First-principles data

Q: What does PBE+D3(BJ) give for ordered Al$_{0.5}$In$_{0.5}$N (space group P3m1) (remark: doubtful: the cell and its end members may not have kept one structure)?
A: The formation energy referenced to the P63mc phases of AlN and InN is 137.7 meV per atom.